DFT results

the reaction Cu(cod)* + O* → Cu(cyclo[CH2CH2CHCHCH2CHCHCH])* + OH* on Cu(111) (cod: 1,5-cyclooctadiene) was studied in optB88-vdW//rev-vdW-DF2 (remark: the same calculation in rev-vdW-DF2 missed its lab check; a lower minimum lies just before the saddle), where its activation barrier from the separately adsorbed reactants equals 0.69 eV. the reaction IrCp(CO)2* + H* → Ir(CO)2* + CpH* on Ir(211) was studied in optB88-vdW//rev-vdW-DF2 (remark: the same calculation in rev-vdW-DF2 missed its lab check; a pose with a barely broken bond is lower; the saddle is only one stage's, and another may be higher; DFT didn't follow the whole path), where its activation barrier from the separately adsorbed reactants equals 0.90 eV. Within rev-vdW-DF2, the surface step H₂* + O* → OH* + H* over Si-terminated MoSi₂(112) (tetragonal phase) (remark: this method missed its lab check; the surface itself rearranges) is found to have an activation barrier from the separately adsorbed reactants of 0.76 eV. Within optB88-vdW//rev-vdW-DF2, the reaction Ru(Cp)* + O* → Ru* + cyclo[CH(O)CHCHCHCH]* on Ru(0001) (remark: the same calculation in rev-vdW-DF2 missed its lab check; the saddle is only one stage's, and another may be higher; DFT didn't follow the whole path) is found to have an activation barrier from the separately adsorbed reactants of 2.49 eV.